We ran CCSD(T)//ωB97X-D3(BJ) on the gas-phase dissociative electron attachment e⁻ + MoO2(OMe)2 → MoO2(OMe)⁻ + OCH3 (remark: not checked against measurements; some of this molecule's thresholds have a large triples correction) and found that its 0 K thermochemical threshold energy is 2.34 eV.